compound	space group	functional	result
MgCdZn4Se6	Pmm2	DD-RSH-CAM	computed bandgap energy 2.82 eV
LaZrNi4Ga2	P-6m2	DFT (PBEsol)	formation energy from the elements -0.53 eV/atom